Computed values

According to DFT (PBEsol), C15 PuNi2 (Fd-3m) (remark: doubtful: the average over energy may be far from the value at the Fermi level itself, and can even change the other way) has a DOS within ~0.2 eV of E_F of 2.313 states/eV per atom.
At the SG4 level, RuTa (P4/mmm) (-0.75% [001] uniaxial strain) shows a DOS within ~0.2 eV of E_F of 0.978 states/eV per atom, an avg. Fermi velocity v_F of 4.865 10⁵ m/s, a strain energy E_s of 0.461 meV atom⁻¹ and a uniaxial tensile stress (negative in compression) of -1.383 GPa.
At the DFT (PBEsol) level, SbTe (Fm-3m) (cell parameters taken from AsTe) shows a DOS within ~0.2 eV of E_F of 0.478 states/eV per atom and an avg. Fermi velocity v_F of 16.09 10⁵ m/s.
At the rMS-RPBEl level, CuDyGe2Ni (I-4m2) shows a DOS within ~0.2 eV of E_F of 1.251 states/eV per atom, a spin polarisation near the Fermi level of -68.40 % and a maximum site-projected spin moment of 4.646 μB.
At the hybrid DFT (HSE06) level, Co3Ge3NiSiTi2 (P1) shows a DOS within ~0.2 eV of E_F of 0.408 states/eV per atom.
At the DFT (PBEsol) level, AlC3Ti5V (R3m) (-0.5% [0001] uniaxial strain) shows a DOS within ~0.2 eV of E_F of 0.619 states/eV per atom and a maximum site-projected spin moment of 0.010 μB.
According to DFT (PBEsol), AuHf3N (Pm-3m) (-1% (110) biaxial strain) has a DOS within ~0.2 eV of E_F of 0.532 states/eV per atom, a strain energy E_s of 3.334 meV atom⁻¹ and a mean in-plane normal stress in the tension-positive convention of -3.326 GPa.
According to MS-PBEl, Al4AsBN4 (R3m) (at 1 GPa) has a DOS within ~0.2 eV of E_F of 0.084 states/eV per atom.
According to DFT (PBEsol), TaRh3 (P63/mmc) has a DOS within ~0.2 eV of E_F of 0.646 states/eV per atom.
According to hybrid DFT (HSE06), Au3W (Pmmn) has a DOS within ~0.2 eV of E_F of 0.798 states/eV per atom.
At the DFT (r2SCAN) level, Au4Bi3Ga3 (P3m1) shows a DOS within ~0.2 eV of E_F of 0.389 states/eV per atom, an elastic constant C11 of 97.60 GPa, an elastic constant C12 of 72.37 GPa, an elastic constant C13 of 60.01 GPa, an elastic constant C33 of 79.69 GPa and an elastic constant C44 of 0.13 GPa.
According to mBEEF, ZnRhSi2 (P4/nmm) (+1.5% uniaxial strain along [010]) has a DOS within ~0.2 eV of E_F of 0.283 states/eV per atom.
At the WC level, Ni5V (Cmmm) (+3% [001] uniaxial strain) shows a DOS within ~0.2 eV of E_F of 1.079 states/eV per atom.
According to DFT (PBEsol), F6Li2Mo (P312) (-0.5% (0001) biaxial strain) has a DOS within ~0.2 eV of E_F of 0.860 states/eV per atom, a spin polarisation near the Fermi level of 100 %, a maximum site-projected spin moment of 1.678 μB, a strain energy E_s of 0.366 meV atom⁻¹ and a mean in-plane normal stress in the tension-positive convention of -0.456 GPa.
According to rMS-RPBEl, CeNiRhSbSn (P4/nmm) has a DOS within ~0.2 eV of E_F of 1.498 states/eV per atom, a spin polarisation near the Fermi level of 64.17 % and a maximum site-projected spin moment of 0.690 μB.
According to rMS-RPBEl, Ge2IrY (Cmcm) has a DOS within ~0.2 eV of E_F of 0.406 states/eV per atom.